With LDA, we obtain for ZrTiSe4 in #10 (+3% equibiaxial strain in (100), other strain components zero) (remark: doubtful) a density of states within about 0.2 eV of the Fermi energy of 0.191 states/eV per atom.

Calculations on Hf4ZrC5 in #139 (+0.75% (001) biaxial strain) with LDA (VWN) yield a density of states within about 0.2 eV of the Fermi energy of 0.140 states/eV per atom.